Computed values

Task: estimate the DFT-r2SCAN result for MnMgN2 (space group R-3m, No. 166).
Answer: net magnetization 0.0 μB/atom

Task: estimate the DFT-r2SCAN result for Ni6Ge2B (space group P-62m, No. 189).
Answer: net magnetization 0.0 μB/atom

Q: What does r2SCAN+U give for Mn2O3 (space group Pbca, No. 61)?
A: The net magnetization is 1.6 μB/atom.

Task: estimate the r2SCAN+rVV10 result for AgIn3Sb2Te2 (space group P-4m2).
Answer: net magnetization 0.0 μB/atom

Q: What does r2SCAN+rVV10 give for BiK2F5 (space group Pnma, No. 62)?
A: The net magnetization is 0.0 μB/atom.

Q: What does DFT-r2SCAN give for SnCuHf (space group P6_3mc, No. 186)?
A: The net magnetization is 0.0 μB/atom.

Task: estimate the r2SCAN+rVV10 result for MgGa2Te4 (space group I-4).
Answer: net magnetization 0.0 μB/atom

Q: What does r2SCAN+rVV10 give for Be2SiO4 (space group R-3, No. 148)?
A: The net magnetization is 0.0 μB/atom.

Q: What does DFT-r2SCAN give for LaSi (space group Cmcm) (remark: the magnetic order is undecided)?
A: The net magnetization is 0.1 μB/atom.

Q: What does DFT-r2SCAN give for AgLiF2 (space group R-3m, No. 166)?
A: The net magnetization is 0.0 μB/atom.

Q: What does DFT-r2SCAN give for CaBa2O3 (space group Fddd, No. 70)?
A: The net magnetization is 0.0 μB/atom.

Task: estimate the DFT-r2SCAN result for ordered Hf0.5Zr1.5C (space group R-3m, No. 166).
Answer: net magnetization 0.0 μB/atom

Task: estimate the DFT-r2SCAN result for AuNi4Sc (space group F-43m, No. 216) (remark: the magnetic order is undecided).
Answer: net magnetization 0.2 μB/atom

Q: What does r2SCAN+rVV10 give for rocksalt NaF?
A: The net magnetization is 0.0 μB/atom.

Q: What does DFT-r2SCAN give for ordered PbZr0.75Ti0.25O3 (space group Pm, No. 6)?
A: The net magnetization is 0.0 μB/atom.

Task: estimate the r2SCAN+U result for MnCu2I4 (space group I-42m, No. 121).
Answer: net magnetization 0.0 μB/atom

Q: What does r2SCAN+rVV10 give for BiCdP (space group C2, No. 5)?
A: The net magnetization is 0.0 μB/atom.

Task: estimate the r2SCAN+U result for MnSn(PO4)2 (space group P21/m).
Answer: net magnetization 0.0 μB/atom

Q: What does DFT-r2SCAN give for D03 Co3Fe?
A: The net magnetization is 2.1 μB/atom.

Task: estimate the r2SCAN+U+rVV10 result for Cs6Na2MnW6O24·12H2O (space group R-3m, No. 166) (remark: the magnetic order is undecided).
Answer: net magnetization 0.0 μB/atom

Task: estimate the DFT-r2SCAN result for GaMn7N2 (space group P4/mmm, No. 123) (remark: the magnetic order is undecided).
Answer: net magnetization 1.0 μB/atom
In experiments on Mn3.5Ga0.5N (alloy, perovskite, Pm-3m), the saturation moment per atom is 0.143 μB (0 K).

Task: estimate the DFT-r2SCAN result for BeZnGe2N4 (space group Pmn2_1, No. 31).
Answer: net magnetization 0.0 μB/atom

Q: What does DFT-r2SCAN give for TaTiSb (space group I4/mmm, No. 139)?
A: The net magnetization is 0.0 μB/atom.

Q: What does DFT-r2SCAN give for CdSc2H2 (space group I4/mmm, No. 139)?
A: The net magnetization is 0.0 μB/atom.